Computed values

crystal & system & theory & EA [eV] \\
\hline
pyroxene-type FeGeO3 & (001)-oriented surface, film thickness 10.0 Å & HSE06 hybrid DFT & 4.16 \\